Formula, Symmetry, System, Functional, Remark, Result
hexagonal Pd2Si, P-62m, "Cd diffusing by the vacancy mechanism, on the Pd sublattice, in a pair with one Pd vacancy", RPBE on r2SCAN geometries, the same calculation in r2SCAN missed its lab check, activation energy of diffusion at a fixed vacancy concentration 1.01 eV
tetragonal ordered In0.5Al0.5P, P-4m2, vanadium replacing In, DD-RSH-CAM, this method missed its lab check on levels, PL band width W(300 K) for hole capture by the -1 state 0.29 eV
sapphire (Al2O3), -, "N replacing O (N(O)), M_tot = 1 μ_B at q = +2, M_tot = 0 μ_B at q = +1", HSE06, the spin is unsure, double donor level (2+/+) above Ev 1.12 eV; double donor level (2+/+) below Ec 6.99 eV
"H loss from cyclo[CCCH2CH2CCHCH2CH]* to the surface, giving cyclo[CCCH2CH2CCCH2CH]* + H*, on Ir(100)", -, -, non-spin-polarized r2SCAN+rVV10//rev-vdW-DF2, the same calculation in rev-vdW-DF2 missed its lab check; these minima needn't be the lowest, intrinsic forward barrier from the minimum immediately before the transition state 0.048 eV; reverse barrier from the local minimum just after the transition state 0.803 eV